DFT results

[r2SCAN meta-GGA] Nb4WC2N3 (P-6m2): electronic density of states near the Fermi level (within about 0.4 eV) = 0.315 states/eV per atom
[HSE06 hybrid DFT] La₂Rh₃AuGa₄ (P-4m2), neutral Ga monovacancy (V_{Ga}) (site 1 of 3), 30 atoms per supercell: electronic density of states near the Fermi level (within about 0.4 eV) = 0.507 states/eV per atom
[DFT (PBEsol)] Mg3ZrIr4 (Im-3m), neutral Ir-on-Zr antisite, 32-atom cell: electronic density of states near the Fermi level (within about 0.4 eV) = 0.490 states/eV per atom
[MS-PBEl] Ba₂Au₅Ag₅ (Pmmm): electronic density of states near the Fermi level (within about 0.4 eV) = 0.389 states/eV per atom
[DFT-LDA] Zr₂AlN (C2/m): electronic density of states near the Fermi level (within about 0.4 eV) = 0.383 states/eV per atom
[HSE06 hybrid DFT] Fe₄Rh₄Ni₅ (P-1): electronic density of states near the Fermi level (within about 0.4 eV) = 0.327 states/eV per atom, DOS spin polarization near EF = -31.36 %, highest spin magnetic moment among all atomic sites = 3.481 μ_B
[r2SCAN meta-GGA] YIrO₅ (C2/c), S-for-O substitution (S_{O}) (site 1 of 3), on 1 of 20 sublattice sites: electronic density of states near the Fermi level (within about 0.4 eV) = 0.562 states/eV per atom
[HSE06 hybrid DFT] LaPdZn (Pnma), Li substituting for Zn, 1 in 8: electronic density of states near the Fermi level (within about 0.4 eV) = 0.512 states/eV per atom
[DFT (PBEsol)] NbSi4C5 (I-4m2), neutral Si vacancy (site 2 of 2), 50-atom cell (remark: doubtful: the cell isn't fully relaxed): electronic density of states near the Fermi level (within about 0.4 eV) = 0.231 states/eV per atom
[r2SCAN meta-GGA] TaMn₂Ge (P4/mmm): electronic density of states near the Fermi level (within about 0.4 eV) = 0.457 states/eV per atom, highest spin magnetic moment among all atomic sites = 0.653 μ_B
[DFT (PBEsol)] HfTi₇N₈ (C2/m), Mo-for-Ti substitution (Mo_{Ti}) (site 4 of 4), on 1 of 21 sublattice sites: electronic density of states near the Fermi level (within about 0.4 eV) = 0.408 states/eV per atom
[AM05] Ti₈C₄N₃O (R-3m): electronic density of states near the Fermi level (within about 0.4 eV) = 0.339 states/eV per atom